Formula; Symmetry; System; Functional; Remark; Effective mass of electrons [m_e]; experiment
Ta₃VO₁₀; Pm; biaxial ε∥ = -0.8%, (001) plane; DFT-r2SCAN; -; 2.35; -
BeZnSeTe; P3m1; +1.5% biaxial strain in the (0001) plane; RPBE; -; 0.23; -
Be₄TeO₇; F-43m; -1.5% (111) biaxial strain, out-of-plane dimension fixed; DFT-PBEsol; -; 0.32; -
AlGaO3; R32; -; revPBE; -; 0.29; -
GeSi2O6; C2; -; LAK; -; 0.49; -
Tl₆SiGeF₁₄; Cmmm; -; revPBE; -; 0.49; -
Zr₃PtS₈; R-3m; biaxial ε∥ = -2%, (11-20) plane; GFN1-xTB (tight binding); doubtful; 0.80; -
Ag6Cl5I; Cmmm; -; DFT-PBEsol; -; 0.23; -
TiHf₂O₆; C222; -; DFT-PBEsol; -; 1.35; -
ordered Ga₀.₂Sc₀.₈N; R3m; -; optB86b-vdW; -; 0.31; -
W₃MoSe₄Te₄; Pmm2; +2% uniaxial deformation along [001], cell otherwise fixed; PBE+D3(BJ); doubtful; 0.48; -
Al₂TaNbO₈; Pnc2; -; DFT (LDA); doubtful; 0.96; -
HfSiC₂; R3m; -; DFT-PBE; doubtful; 0.44; -
TiO₂; P3₂21; +2.4% (0001) biaxial strain, out-of-plane dimension fixed; DFT-r2SCAN; doubtful; 1.19; unstrained TiO2 (anatase, I41/amd): electron mass = 1 m_e (approximate)
HfGe₂SiO₈; Cmmm; ε_[010] = +1.2%, uniaxial; DFT-PBEsol; -; 0.33; -
Na₂WO₄; Fd-3m; biaxial ε∥ = +1.6%, (001) plane; DFT (LDA); -; 0.55; -
ordered WSe₁.₅Te₀.₅; Imm2; biaxial ε∥ = -0.5%, (010) plane; PBE+D3(BJ); doubtful; 0.42; -
K₆ZnS₄; P6₃mc; ε_[11-20] = +1.5%, uniaxial; DFT-PBE; -; 0.35; -
arsenopyrite FeAsS; -; shear strain of +4.5% between the [100] and [010] directions; DFT-PBEsol; doubtful; 2.87; -
ScAl₃O₆; R32; R32-ordered, unlike-pair fraction 50%; DFT-PBEsol; -; 2.31; -
WMoO6; P21/m; +2% biaxial strain in the (001) plane; rVV10; -; 0.81; -
LiBiV₄O₁₂; P-1; pressurized to 2.5 GPa; DFT-r2SCAN; -; 2.27; -
Ti₃GeO₈; Cm; biaxial ε∥ = +1.5%, (100) plane; DFT-PBEsol; -; 0.83; -
Hf3S4Se2; -; sheet, -1.5% biaxial strain in its plane; DFT-PBE; doubtful; 0.37; -